Computed values

Compound; Space group; Theory; Result
KTl2RuBr8 (potassium thallium ruthenium bromide); P2/m, monoclinic; r²SCAN+rVV10; "centre of gravity of the occupied Ru 4d states with respect to the Fermi energy -2.31 eV; 4p-projected electron count per Br site in the occupied bands 5.3; centre of gravity of the occupied Br 4p states with respect to the Fermi energy -2.95 eV"
Ag2GaSnS4; I-4; r2SCAN; "centre of gravity of the occupied Sn 5s states with respect to the Fermi energy -6.95 eV; 5p-projected electron count per Sn site in the occupied bands 1.7; 3p-projected electron count per S site in the occupied bands 4.7; centre of gravity of the occupied S 3p states with respect to the Fermi energy -4.01 eV"
La6P2Te3Se; C2/m, monoclinic; r²SCAN+rVV10; "centre of gravity of the occupied Te 5s states with respect to the Fermi energy -11.92 eV; 5p-projected electron count per Te site in the occupied bands 4.4; centre of gravity of the occupied Te 5p states with respect to the Fermi energy -3.61 eV; 4p-projected electron count per Se site in the occupied bands 4.5; centre of gravity of the occupied Se 4p states with respect to the Fermi energy -4.41 eV"
Ac3Bi2Te (actinium bismuth telluride); Immm, orthorhombic; r²SCAN+rVV10; "centre of gravity of the occupied Bi 6p states with respect to the Fermi energy -2.45 eV; 5s-projected electron count per Te site in the occupied bands 1.6; centre of gravity of the occupied Te 5s states with respect to the Fermi energy -12.17 eV; 5p-projected electron count per Te site in the occupied bands 4.4; centre of gravity of the occupied Te 5p states with respect to the Fermi energy -3.98 eV"